First-principles data

- CdZnSe2 [Cm], -1.6% biaxial strain in the (001) plane: DFT (PBEsol) cell parameter a 15.06 Å, length of lattice vector b 4.062 Å, lattice parameter c 7.261 Å, ρ 5.615 g/cm³, ⟨d_NN⟩ 2.483 Å, distance from selenium to the closest atom in its first coordination shell 2.430 Å
- WS2, 2D slab: DFT (PBEsol) cell parameter a 3.145 Å, ⟨d_NN⟩ 2.399 Å, vertical distance between the top and bottom atoms 3.137 Å, distance from tungsten to the closest atom in its first coordination shell 2.399 Å, distance from W to its farthest first-shell neighbor 2.399 Å